First-principles data

Task: estimate the HSE06 result for As incorporated on the O sublattice in rutile (titanium(IV) oxide) (remark: this charge state isn't settled).
Answer: distance between As and its nearest neighbor O in the +7 charge state 1.66 Å and magnitude of the As displacement from its lattice site for defect charge +7 1.69 Å